SrCaPt3Zn [R3m], +1.5% uniaxial strain along [1-100] by MACE-MPA-0 (machine-learned potential) → lowest zone-center optical phonon frequency (negative if imaginary) 71.26 cm^-1
Au2BaCaZn2 [P-3m1] by optB88-vdW → atomic volume 24.1 Å3/atom